Simulation summary

crystal  symmetry  functional  result
Eu1 Rb1 S4 Si1  P2_12_12_1  r2SCAN+rVV10  root-mean-square displacement of Rb along one axis at 0 K 0.058 angstrom; root-mean-square displacement of Eu along one axis at 0 K 0.039 angstrom; root-mean-square displacement of Si along one axis at 0 K 0.050 angstrom; root-mean-square displacement of S along one axis at 0 K 0.057 angstrom
gallium antimonide-I  -  r2SCAN+rVV10  root-mean-square displacement of Ga along one axis at 0 K 0.045 angstrom; root-mean-square displacement of Sb along one axis at 0 K 0.038 angstrom
As1 Au3 S3  R3c  r²SCAN  root-mean-square displacement of Au along one axis at 0 K 0.043 angstrom; root-mean-square displacement of As along one axis at 0 K 0.046 angstrom; root-mean-square displacement of S along one axis at 0 K 0.053 angstrom
La1 Mo1 O6 Sr2  P2_1/c  r2SCAN+U  root-mean-square displacement of Sr along one axis at 0 K 0.043 angstrom; root-mean-square displacement of La along one axis at 0 K 0.034 angstrom; root-mean-square displacement of Mo along one axis at 0 K 0.032 angstrom; root-mean-square displacement of O along one axis at 0 K 0.063 angstrom
CoTeO4  P2/m  r2SCAN+U+rVV10  root-mean-square displacement of Co along one axis at 0 K 0.045 angstrom; root-mean-square displacement of Te along one axis at 0 K 0.031 angstrom; root-mean-square displacement of O along one axis at 0 K 0.054 angstrom
Cu2 P1 Ti1  I4_1/amd  r²SCAN  root-mean-square displacement of Ti along one axis at 0 K 0.042 angstrom; root-mean-square displacement of Cu along one axis at 0 K 0.042 angstrom; root-mean-square displacement of P along one axis at 0 K 0.044 angstrom
Ru2 Si2 Y1  I4/mmm  r²SCAN  root-mean-square displacement of Y along one axis at 0 K 0.040 angstrom; root-mean-square displacement of Ru along one axis at 0 K 0.032 angstrom; root-mean-square displacement of Si along one axis at 0 K 0.045 angstrom
YLF (lithium yttrium fluoride)  -  r²SCAN  root-mean-square displacement of Li along one axis at 0 K 0.083 angstrom; root-mean-square displacement of Y along one axis at 0 K 0.036 angstrom; root-mean-square displacement of F along one axis at 0 K 0.062 angstrom
majindeite (Mg2Mo3O8)  -  r2SCAN+U  root-mean-square displacement of Mg along one axis at 0 K 0.048 angstrom; root-mean-square displacement of Mo along one axis at 0 K 0.029 angstrom; root-mean-square displacement of O along one axis at 0 K 0.051 angstrom
ikunolite (Bi4S3)  R-3m  r2SCAN+rVV10  root-mean-square displacement of Bi along one axis at 0 K 0.039 angstrom; root-mean-square displacement of S along one axis at 0 K 0.059 angstrom
Ga2 O4 Sn1  Ama2  r²SCAN  root-mean-square displacement of Ga along one axis at 0 K 0.040 angstrom; root-mean-square displacement of Sn along one axis at 0 K 0.040 angstrom; root-mean-square displacement of O along one axis at 0 K 0.062 angstrom
Cu2 Hg1 Se2 Si1 Te2  C2  r2SCAN+rVV10  root-mean-square displacement of Cu along one axis at 0 K 0.054 angstrom; root-mean-square displacement of Hg along one axis at 0 K 0.044 angstrom; root-mean-square displacement of Si along one axis at 0 K 0.050 angstrom; root-mean-square displacement of Te along one axis at 0 K 0.039 angstrom; root-mean-square displacement of Se along one axis at 0 K 0.043 angstrom